Calculated properties

We ran r²SCAN on Mn substituting for Al at the Σ3 (111)[1-10] symmetric tilt grain boundary in CsCl-type IrAl (substituting on the most open Al site, one solute atom per 0.62 nm²) (remark: not checked against measurements) and found that its energy change on moving the solute from a substitutional site in bulk IrAl to the segregation site is -0.07 eV.